Calculated properties

compound  space group  system  method  DOS spin polarization near E$_{F}$ [%]  maximum site-projected spin moment [μ_B]
MoNi  P4/mmm  constrained to the MoIr lattice  HISS  15.15  0.930